Simulation summary

HSE06 gives the (100) surface of Pb2SeTe (space group P4/nmm) (8.9 Å film) an average nearest-neighbor distance of 2.952 Å, a distance between the top and bottom atomic planes of the slab of 7.314 Å and a minimum distance between any two atoms of 2.870 Å.